{"formula": "amorphous SiO₂ surface with an OH density of 4.1 nm⁻²", "case": "reaction O-H* + Ru(EtCp)2 → O-Ru(EtCp)* + EtCpH (Ru(EtCp)2 = bis(ethylcyclopentadienyl)ruthenium) at a full inhibitor layer of trimethoxy(propyl)silane (bound by Si(nPr)(OMe)3 + H* → SiC5H13O2* + CH4O; 2.8 per nm²), less one molecule per cell,, 1.45 nm² surface unit cell, gas-phase pressure of 10 Pa", "xc": "transition-state theory on HSE06-D3(BJ)//r2SCAN+rVV10", "remark": "not checked against measurements; one patch of a glass that a learned potential made; the slab has a lower form; with estimated vibrations", "Arrhenius activation energy for reaction from the adsorbed state (250 °C) [eV]": 2.60, "log10 of the rate constant from the adsorbed state in s⁻¹ at 250 °C": -14.0, "log10 of the reverse rate constant in s⁻¹ at 250 °C": 5.8, "E_A (Arrhenius) for volatile product desorption at 250 °C [eV]": 1.04, "base-10 logarithm of the product desorption rate constant in s⁻¹ at 250 °C": 7.7, "decadic logarithm of the reaction probability per incident molecule at 250 °C": -25.2}
{"formula": "clean Ru(0001)", "case": "reaction Ru(tmm)(CO)3 → Ru(tmm)(CO)2* + CO* (Ru(tmm)(CO)3 = tricarbonyl(trimethylenemethane)ruthenium) at a full inhibitor layer of benzenethiol (bound by PhSH → C6H5* + S* + ½ H2; 1.9 per nm²), less one molecule per cell,, 1.57 nm² surface unit cell, gas-phase pressure of 10 Pa", "xc": "transition-state theory on r2SCAN+rVV10", "remark": "not checked against measurements; from a constrained structure, not a true saddle; with estimated vibrations", "Arrhenius activation energy for reaction from the adsorbed state (250 °C) [eV]": 0.38, "lg(A/s⁻¹) for the forward reaction of the adsorbed reactant, T = 250 °C": 13.1, "log10 of the rate constant from the adsorbed state in s⁻¹ at 250 °C": 9.5, "log10 of the reverse rate constant in s⁻¹ at 250 °C": 9.0, "log10 of the forward rate per site in s⁻¹ at 250 °C, ignoring the reverse reaction": 4.2}
{"formula": "clean W(110)", "case": "reaction Hf(NMe2)4 → Hf(NMe2)3* + NMe2* (Hf(NMe2)4 = tetrakis(dimethylamido)hafnium) at a full inhibitor layer of trichloro(propyl)silane (bound by Si(nPr)Cl3 → SiC3H7* + 3 Cl*; 1.3 per nm²), 1.48 nm² surface unit cell, gas-phase pressure of 10 Pa", "xc": "transition-state theory on r2SCAN+rVV10", "remark": "not checked against measurements; from a constrained structure, not a true saddle; the inhibitors move aside, over an unknown barrier; with estimated vibrations", "Arrhenius activation energy for reaction from the adsorbed state (250 °C) [eV]": 0.53, "lg(A/s⁻¹) for the forward reaction of the adsorbed reactant, T = 250 °C": 12.8, "log10 of the rate constant from the adsorbed state in s⁻¹ at 250 °C": 7.7, "log10 of the reverse rate constant in s⁻¹ at 250 °C": 3.7, "log10 of the forward rate per site in s⁻¹ at 250 °C, ignoring the reverse reaction": 3.7}
{"formula": "β-Si₃N₄(0001) with 6.0 OH/nm² and 6.0 NH/nm²", "case": "reaction O-H* + Hf(OtBu)4 → O-Hf(OtBu)3* + tBuOH (Hf(OtBu)4 = tetrakis(tert-butoxo)hafnium), 1.50 nm² surface unit cell, gas-phase pressure of 10 Pa", "xc": "transition-state theory on ωB97M-V//r2SCAN+rVV10", "remark": "r2SCAN+rVV10 missed its lab check on sticking probabilities; the slab has a lower form", "Arrhenius activation energy for reaction from the adsorbed state (250 °C) [eV]": 0.29, "log10 of the rate constant from the adsorbed state in s⁻¹ at 250 °C": 7.9, "log10 of the reverse rate constant in s⁻¹ at 250 °C": 3.3, "decadic logarithm of the reaction probability per incident molecule at 250 °C": -2.8}
{"formula": "hydrogen-passivated Si₀.₅Ge₀.₅(100)-(2×1) surface with a single H on every dimer atom", "case": "reaction aniline → NHPh* + H* (by N-H scission, opening one of the surface's Si-Ge bonds), 1.22 nm² surface unit cell, gas-phase pressure of 10 Pa", "xc": "transition-state theory on r2SCAN+rVV10", "remark": "this method missed its lab check on sticking probabilities; one random arrangement of the alloy", "Arrhenius activation energy for reaction from the adsorbed state (250 °C) [eV]": 0.91, "lg(A/s⁻¹) for the forward reaction of the adsorbed reactant, T = 250 °C": 11.2, "log10 of the rate constant from the adsorbed state in s⁻¹ at 250 °C": 2.5, "log10 of the reverse rate constant in s⁻¹ at 250 °C": 1.9, "log10 of the forward rate per site in s⁻¹ at 250 °C, ignoring the reverse reaction": -6.5}
{"formula": "amorphous MoO₃ with 4.1 × 10¹⁴ OH/cm² (model of Mo native oxide)", "case": "reaction O-H* + Ru(EtCp)(NC4H4) → O-Ru(EtCp)* + pyrrole (Ru(EtCp)(NC4H4) = (ethylcyclopentadienyl)(pyrrolyl)ruthenium), 1.46 nm² surface unit cell, gas-phase pressure of 10 Pa", "xc": "transition-state theory on r2SCAN+rVV10", "remark": "this method missed its lab check on sticking probabilities; an upper limit; from a constrained structure, not a true saddle; one patch of a glass that a learned potential made; with estimated vibrations", "Arrhenius activation energy for reaction from the adsorbed state (250 °C) [eV]": 0.62, "lg(A/s⁻¹) for the forward reaction of the adsorbed reactant, T = 250 °C": 12.6, "log10 of the rate constant from the adsorbed state in s⁻¹ at 250 °C": 6.7, "decadic logarithm of the reaction probability per incident molecule at 250 °C": 0.0}
{"formula": "amorphous TiO₂ surface with an OH density of 4.1 nm⁻²", "case": "reaction O-H* + MoO2Br2 → O-MoO2Br* + HBr, 1.46 nm² surface unit cell, gas-phase pressure of 10 Pa", "xc": "transition-state theory on HSE06-D3(BJ)//r2SCAN+rVV10", "remark": "r2SCAN+rVV10 missed its lab check on sticking probabilities; a higher saddle may lie on the way; a lower path may exist; one patch of a glass that a learned potential made", "Arrhenius activation energy for reaction from the adsorbed state (250 °C) [eV]": 0.13, "log10 of the rate constant from the adsorbed state in s⁻¹ at 250 °C": 12.1, "log10 of the reverse rate constant in s⁻¹ at 250 °C": 10.8, "decadic logarithm of the reaction probability per incident molecule at 250 °C": 0.0}
{"formula": "hydroxylated monoclinic ZrO₂(1̄11) with 4.5 bridging OH nm⁻²", "case": "reaction O-H* + Hf(NMe2)4 → O-Hf(NMe2)3* + HNMe2 (Hf(NMe2)4 = tetrakis(dimethylamido)hafnium) at a full inhibitor layer of (dimethylamino)trimethylsilane (bound by SiMe3(NMe2) + H* → SiC3H9* + C2H7N; 3.0 per nm²), 1.33 nm² surface unit cell, gas-phase pressure of 10 Pa", "xc": "transition-state theory on HSE06-D3(BJ)//r2SCAN+rVV10", "remark": "not checked against measurements; from a constrained structure, not a true saddle; with estimated vibrations", "Arrhenius activation energy for reaction from the adsorbed state (250 °C) [eV]": 3.84, "log10 of the rate constant from the adsorbed state in s⁻¹ at 250 °C": -29.9, "decadic logarithm of the reaction probability per incident molecule at 250 °C": -42.6}